Calculated properties

formula	symmetry	system	method	result
GaNbO4	Cmmm	-	DFT-PBEsol	lattice parameter along the a axis 6.481 Å; b lattice parameter 6.690 Å; length of lattice vector c 3.014 Å; volumetric mass density 5.760 g/cc; avg. NN distance r_NN 1.975 Å; smallest interatomic separation 1.969 Å
SnHfS3Se	P3m1, No. 156	substitutional Cl impurity at the Se site, 1 in 4	PBE+D3(BJ)	lattice parameter along the a axis 3.642 Å; length of lattice vector c 11.71 Å; average of the 3 shortest interatomic distances from the doping site 2.648 Å; relative change in mean atomic volume -1.027 %